Compound  Case  Functional  Remark  Harmonic vibrational frequency [cm^-1]
(101) surface of α-cristobalite SiO2 with 4.9 Q³ silanols/nm²  band of the bend of OH bonded to Si (mixed with the motion of the slab's own bonds; the lower in wavenumber of 2 such; one mode per cell) at the reacting site after the step O-HfBr3* + NH3 → O-HfBr2(NH2)* + HBr (earlier: HfBr4 binds at O-H and loses Br as HBr), 1.6 nm² surface cell  r²SCAN+rVV10  such values missed their lab check in r2SCAN+rVV10; the product may have lower forms; less sure, as it couples to atoms that were held  862